N-doped Σ7 (321)[-111] symmetric tilt grain boundary in fcc Rh, areal solute density 1/0.81 nm⁻² by RPBE (remark: only its sign in r2SCAN was checked against measurements) -> solute-induced change in the work of separation per solute atom in the Rice-Wang model, solute staying where cleavage leaves it (negative = embrittling) -1.18 eV
gas-phase abstraction from Zn(CH3)2 by CH3 to form Zn(CH2)(CH3) and CH4 by PBE0-D3(BJ)//ωB97X-D3(BJ) (remark: the same calculation in ωB97M-V missed its lab check on activation energies) -> enthalpy of activation at 298 K (doublet pathway, from separated reactants) 36.6 kJ/mol
amorphous InGaZnO4 of low density (4.75 g/cm³), H atom (neighbours Ga at 1.63 Å (which has 3 O), In at 1.89 Å (4 O); nearest O at 2.72 and 2.76 Å) at an O vacancy holding one H (charge 0; as H on metal; the missing O was bonded to 2 In and 1 Ga; nearest metals Ga at 1.7 Å, In at 1.9 Å, Ga at 3.3 Å, In at 3.4 Å and Zn at 3.7 Å) by LAK on r2SCAN geometries (remark: not checked against measurements; a learned potential made the glass; this form is never the stable one in HSE06) -> ¹H isotropic hyperfine parameter a 8 MHz, smallest-magnitude principal value of the ¹H hyperfine tensor 7.0 MHz, ¹H hyperfine coupling tensor principal component (intermediate in magnitude) 7.6 MHz, A_max(¹H) (hyperfine principal value of largest magnitude) 9.4 MHz
intermetallic Al2La (space group Fd-3m, cubic), Al excess of 0.2 at.% by RPBE + dilute-defect thermodynamics (remark: the same calculation in r2SCAN missed its lab check on diffusion in compounds) -> apparent activation energy for diffusion by the Al vacancy mechanism at 300 °C, including vacancy formation and migration 2.61 eV, apparent activation energy for diffusion by the La vacancy mechanism at 300 °C, including vacancy formation and migration 0.77 eV, total effective activation energy Q for diffusion by the Al antisite/vacancy defect pair at 300 °C, sum of formation and migration terms 1.56 eV, total effective activation energy Q for diffusion by the La antisite/vacancy defect pair at 300 °C, sum of formation and migration terms 5.92 eV, effective diffusion activation energy at 300 °C, divacancy mechanism, including formation and migration terms 2.58 eV, effective activation energy for diffusion via the Al interstitial at 300 °C (formation + migration) 2.44 eV
gallium arsenide, point defect Sb_Ga, 1 × 10²⁰ neutral defects per cubic centimeter by HSE06 (partly with r2SCAN force constants) + T-matrix and Boltzmann transport (remark: the same calculation in r2SCAN missed its lab check; rough, as its electronic state depends on the k-points; the force constants are rough) -> κL reduction at room temperature 64 %, additional thermal resistivity at room temperature 39 m K/kW
CHCHCHO* dissociation to CCHCHO* + H* at the (111) surface of copper by harmonic transition-state theory on rev-vdW-DF2 (remark: this method missed its lab check on barriers) -> log₁₀ of the forward rate constant kf (s⁻¹) at 200 °C 3.9, log₁₀ of the forward rate constant kf (s⁻¹) at 300 °C 5.5, log₁₀ of the forward rate constant kf (s⁻¹) at 400 °C 6.6, common logarithm of the rate constant of the back reaction in s⁻¹ per site, at 300 °C and unit coverages 7.9
2×1-reconstructed clean Ge(001), reaction SiHCl3(g) → SiCl3* + H* (dissociative adsorption) at the two atoms of one dimer (bare Ge and bare Ge), 2.56 nm² simulation cell by RPBE//r2SCAN+rVV10 (remark: not checked against measurements) -> adsorption energy before reaction, E(adsorbed) − E(separated) 0.38 eV, reaction energy relative to the separated reactants -0.72 eV
α-cristobalite SiO2(101) surface with 4.9 single silanol groups per nm², In atom (in Cl3HHfInO2; bonded to 2 O, and to 2 O of the surface) of the adsorbed product of the step In-O-H* + HfCl4 → In-O-HfCl3* + HCl (earlier: InMe3 binds at O-H and loses Me as CH4, then H2O replaces the grafted group's Me with OH, releasing CH4 (twice)), adsorbed at a surface density of 0.61 × 10¹⁴ per cm² by r2SCAN on r2SCAN+rVV10 geometries (remark: the product may have lower forms) -> Bader atomic charge q(In) in the electronic ground state 1.95 e, QTAIM charge of In in the presence of the core hole, including the hole's charge 2.43 e, screening electrons gained by the adsorbate with the core hole (Bader count, which overstates charge transfer) 0.24
180° domain wall of (010) orientation in Hf0.5Zr0.5O2 in its polar orthorhombic Pca2_1 structure, with the tetragonal pattern reversed and the polar layers shifted by half a cell, cations ordered in planes that alternate along c, at -1% biaxial strain across the polar axis by r2SCAN (remark: not checked against measurements) -> domain wall energy density 355.1 mJ/m², change of P across the DW, with O remaining inside its cation tetrahedron 110.7 μC/cm2
the reaction SiHI2* → SiHI* + I* on Si-terminated tetragonal MoSi2(112) by rev-vdW-DF2 -> TS Si···I distance (bond cleavage) 2.75 angstrom, abs(ν_imag) at the TS, rigid slab 19 cm-1, net charge on the adsorbate at the saddle point (Bader partitioning) -0.27 e, ΔE_ZPE‡ for the forward reaction -0.02 eV
2×1-reconstructed Si(100) surface with each dimer atom capped by a single hydrogen atom, reaction Si-H* + Si2H6 → Si-SiH3* + SiH4 (ligand exchange on a hydrogen-ended surface), computational cell spanning 1.18 nm^2 by RPBE//r2SCAN+rVV10 (remark: not checked against measurements) -> E(pre-reaction complex) − E(surface) − E(gas-phase reactant) 0.40 eV, final-state energy with the by-product desorbed, referenced to the isolated reactants -0.11 eV, reaction energy from isolated reactants to adsorbed products (before desorption) 0.08 eV, ΔE_des (gaseous product) -0.19 eV
gas-phase reaction CoCl2(NH2Me) → CoCl2 + MeNH2 by ωB97M-V//PBE0-D3(BJ) (remark: this method missed its lab check) -> DH_298 (bond dissociation enthalpy) 113.2 kJ/mol, G(products) − G(reactants) at 298 K and 1 bar 76 kJ/mol, G(products) − G(reactants) at 500 K and 1 bar 49 kJ/mol, G(products) − G(reactants) at 700 K and 1 bar 22 kJ/mol
aminated (001) surface of monoclinic HfO2 with 3.8 bridging NH2 and 3.8 bridging OH groups per nm², N atom (in C6H18HfN3; bonded to 2 C and Hf; one of 2 alike) of the adsorbed product of the step N-H* + Hf(NMe2)4 → N-Hf(NMe2)3* + HNMe2, adsorbed at a surface density of 0.95 × 10¹⁴ per cm² by r2SCAN on r2SCAN+rVV10 geometries (remark: the surface is metastable, as it has a lower form; the product may have lower forms) -> Bader atomic charge q(N) in the electronic ground state -1.27 e, QTAIM charge of N in the presence of the core hole, including the hole's charge -1.20 e, screening electrons gained by the adsorbate with the core hole (Bader count, which overstates charge transfer) 0.17, spread of initial-state N 1s binding-energy shifts over like sites (maximum minus minimum) 0.30 eV
gallium nitride, point defect Ti_i, using elemental reference phases for the atomic chemical potentials by rev-vdW-DF2 with HSE06 band edges (remark: a lower state may be missing; an unsure finite-size correction; not checked against measurements) -> midgap formation energy 3.60 eV, q minimizing the formation energy E_f(q) at EF = Eg/2 above the VBM 3 e
•Ga≡N3 defect near the Al2O3/Al0.25Ga0.75N(0001) interface, distance from interface 1 0.8 Å, within Al0.25Ga0.75N, (0001) Ga-face in contact with Al2O3 by HISS (remark: one site in one model; the same calculation in HSE06 failed its lab check on Si and SiC) -> effective electron correlation energy, U_eff, of the defect in charge state 0 0.51 eV
a 2-atom Cu cluster on bare cubic TaN(100), distorted, unreacted with the surface by RPBE (remark: the same calculation in r2SCAN+rVV10 missed its lab check; the heaped form may be barely stable, or a saddle; a soft, vacancy-free slab, unlike the real crystal) -> energy of the heaped or upright form less the flat-lying form 0.41 eV
B20 ruthenium monosilicide, point defect P_Si, at the chemical-potential limit giving the lowest formation energy, Δμ(P) = -0.76 eV, Δμ(Si) = -0.77 eV (elemental references) by r2SCAN with HSE06 band edges (remark: an unsure finite-size correction; not checked against measurements) -> ΔEf(q = +1) with the Fermi energy at the VBM 0.06 eV, midgap formation energy 0.43 eV
breakup of surface-bound CH2NH into surface-bound CHNH and H fragments on (021)-oriented, Si-terminated C49 TiSi2 (crystal axes chosen so that a < c < b) by optB88-vdW//rev-vdW-DF2 (remark: the same calculation in rev-vdW-DF2 missed its lab check) -> transition-state energy relative to the gas-phase reactant -1.02 eV
Si dangling bond (backed by three N) near the interface of SiO2 on Si3N4, 2.0 Å into the amorphous Si3N4 from interface 1, total charge 0, reaction: Si-H → bare Si + H on a nearby anion by r2SCAN + harmonic transition-state theory (remark: one path at one site in one model; the products have a lower arrangement; only H's modes are counted; no tunnelling; not checked against measurements) -> hydrogen/deuterium rate ratio of the back reaction at 125 °C 3.8, hydrogen/deuterium rate ratio of the back reaction at 400 °C 2.4
monoclinic (P21/c) ZrO2 where La and Ga occupy 6.25% and 6.25% of the cation sites and compensating vacancies occupy 3.12% of the O sites, 0 GPa, Zr28La2Ga2O62 quasirandom supercell, single configuration by r2SCAN (remark: not checked against measurements) -> ε∞ (mean) 4.74
gaseous TeMeCl, name: chloro(methyl)tellurium by ωB97M-V without VV10//ωB97X-D3(BJ) -> permanent dipole moment (PDM) 2.45 D
aqueous reaction H3PO4 + H6O10Si6 (SMILES O[Si]12O[SiH]3O[SiH]4O[SiH](O3)O[SiH](O[SiH](O4)O1)O2) → H9O14PSi6 (SMILES O=P(O)(O)O[Si]1(O)O[SiH]2O[SiH]3O[SiH](O)O[SiH](O3)O[SiH](O2)O1), 1 M undissociated species in pure water, implicit solvent only by ωB97M-V/SMD//B3LYP-D4 (remark: checked against only a few measurements) -> Gibbs free energy change for the reaction at 25 °C 24.6 kJ/mol, electronic energy of reaction -28.8 kJ/mol
SiCl on Si-precovered Mo(110) (16.9 Si/nm²), periodic surface cell of 1.12 square nanometres by optB88-vdW//rev-vdW-DF2 (remark: the same calculation in rev-vdW-DF2 missed its lab check on clean surfaces; the surface itself rearranges) -> formation energy relative to SiH4(g), HCl(g) and H2(g) -1.08 eV
CCHCCHCO(ads) on Ru(0001) by rev-vdW-DF2 -> net Bader charge of the adsorbate -1.39 e, ΔΦ (after minus before adsorption) at one adsorbate per 1.02 nm² -0.18 eV, top harmonic vibrational frequency of the adsorbed species 3001 cm-1
Ta-substituted Σ5 (310)[001] STGB (Al site) of CsCl-type NiAl, with 1.29 solute atoms per square nanometre by PBEsol + Landauer transport (remark: the same calculation in r2SCAN missed its lab check on pure metals' clean boundaries; may not be converged) -> solute contribution to the specific grain boundary resistance 0.234 fΩ m², RA 0.790 fΩ m², mean reflection coefficient for electrons 44.3 %, Landauer G/A 0.5605 ×10¹⁵ S/m²
Al on N's site in a stack of amorphous HfO2 and amorphous SiO2 between TiN(001) electrodes with 1.7 more O per nm², 2.3 Å from the electrode's outer plane at interface 1 (with the amorphous HfO2), at a site bonded to 5 Ti, 8.6×10¹³ per cm² by HSE06 (remark: one site in one model; the defect moves or rebonds away from this site; includes another atom's leaving its site; includes a wider rearrangement of the stack; only its sign was checked against measurements) -> electron barrier shift (positive for an increase in effective work function) -0.28 eV
hydrogenated amorphous silicon carbide (SiC:H) with 42% H (modelled as Si40C44H60), one triplet O2 molecule, at one cell's bottleneck, in a ring of 9 Si and 9 C atoms, centred 1.55 Å from the nearest atom of the undisturbed glass, closest contact O to H 1.79 Å by r2SCAN+rVV10 (remark: not checked against measurements; the glass is a bond-switching model; the search can miss sites where the gas takes an electron or reacts) -> activation energy of permeability (peak of the lowest-barrier path across the glass, gas-phase reference) 1.55 eV, bottleneck energy of the easiest diffusion path through the glass, relative to the most stable site 1.87 eV, ZPVE contribution to the permeation energy barrier 0.04 eV
Cu2O(100) slab with 5.6 bridge-bonded OH per nm² (native Cu oxide model), reaction Ru(EtCp)2 → C14H17Ru* + H* (by C-H scission; Ru(EtCp)2 = bis(ethylcyclopentadienyl)ruthenium) at a full inhibitor layer of butylphosphonic acid (bound by BuPO3H2 + OH* → PC4H10O3* + H2O; 5.6 per nm²), less one molecule per cell,, A = 1.43 nm², P = 10 Pa by transition-state theory on r2SCAN+rVV10 (remark: not checked against measurements; a surface atom is drawn up, over an unknown barrier; from a constrained structure, not a true saddle; the reference layer relaxed to a lower form; with estimated vibrations) -> Arrhenius activation energy for reaction from the adsorbed state (250 °C) 3.34 eV, log10(ν / s⁻¹) of the reaction out of the adsorbed state at 250 °C 14.0, log10[k(250 °C)/s⁻¹] for the adsorbed precursor state reacting -18.2, log10 γ (γ = reaction probability per collision) at 250 °C -30.4
monoclinic zirconium dioxide (space group P21/c, monoclinic), point defect N_O, charge +4, at a 3-fold site of O, C1 symmetry, local vibrational mode: the highest of 2 by r2SCAN (remark: its lab check passed, but had no case like this) -> change in harmonic vibrational frequency on ¹⁵N labelling of the ¹⁴N atom of the defect -22.7 cm-1
an isolated pair of neutral Cr and I atoms, lowest electronic state found, classical scattering by the repulsive part of the potential, by centre-of-mass energy by scalar-relativistic MP2 (remark: not checked against measurements) -> momentum transfer cross-section σmt at a collision energy of 100 eV 4.69 Å², momentum transfer cross-section σmt at a collision energy of 300 eV 2.89 Å², momentum transfer cross-section σmt at a collision energy of 1000 eV 1.50 Å²
ruthenium aluminide (space group Pm-3m, cubic), Ru_Al–V_Al defect complex by PBEsol + transition-state theory with r2SCAN vibrations (remark: the same calculation in r2SCAN missed its lab check on diffusion in compounds; its lowest form is Ru vacancy plus 2 × Ru on Al's site; uses lower magnetic states in which it wasn't relaxed) -> base-10 logarithm of the defect diffusivity in cm²/s at 300 °C -26.5
SiH2CH2CHCH2* decomposition to CH2CHCH2* + SiH2* on an Si-terminated IrSi(011) slab with axes labelled so that b < a < c by RPBE//rev-vdW-DF2 (remark: not checked against measurements) -> reaction energy for separately adsorbed reactants and products -0.18 eV